intermetallic GaY<sub>2</sub>Ag in No. 225, constrained to the MgY<sub>2</sub>Ag lattice / r2SCAN meta-GGA / density of states within about 0.2 eV of the Fermi energy: 0.606 states/eV per atom / avg. Fermi velocity v<sub>F</sub>: 3.430 10⁵ m/s
CrWPt10 in I4/mmm / HSE06 hybrid DFT / density of states within about 0.4 eV of the Fermi energy: 0.625 states/eV per atom / degree of spin polarisation around E<sub>F</sub>: -28.11 % / largest atomic spin magnetic moment: 2.938 μ_B
rubidium scandium telluride (RbScTe<sub>2</sub>) in No. 164 / PET-OMAD-S (machine-learned potential) / bulk modulus B<sub>0</sub>: 31 GPa
intermetallic TiTaCu<sub>2</sub> in No. 187 / optB88-vdW / density of states within about 0.2 eV of the Fermi energy: 1.021 states/eV per atom
strontium mercury germanide (SrHg<sub>2</sub>Ge<sub>2</sub>) in No. 139 / LAK / density of states within about 0.2 eV of the Fermi energy: 0.345 states/eV per atom
ZnTiTeO<sub>6</sub> in No. 149 / DFT (PBEsol) / V/N: 11 A^3/atom
Ba<sub>4</sub>SbBiO in No. 107 / HSE06 hybrid DFT / frequency of the lowest Γ-point optical mode (negative values denote imaginary frequencies): 47.12 1/cm
intermetallic SrZn<sub>2</sub>Ag<sub>3</sub> in No. 191 / DFT (PBEsol) / bulk modulus B<sub>0</sub>: 75 GPa